DFT results

PBE+D3(BJ) run on NbFeSe4 (No. 8), ultrathin sheet, 2 layers thick (remark: doubtful) finished: cleaving energy = 0.5 J/m²